Crystal & Symmetry & Case & Functional & Remark & Result \\
\hline
an extra Mo atom in amorphous Ta3N5 & - & charge +6, Fermi level at mid-gap, mean over cells' lowest sites & r²SCAN & not checked against measurements; a learned potential made the glass & solution energy (against bulk Mo) -2.71 eV; solution energy (against a free Mo atom) -8.33 eV \\
TiN & Fm-3m & Bi on Ti's site & RPBE on r²SCAN geometries & not checked against measurements & solution energy (against bulk Bi and bulk Ti) 9.08 eV \\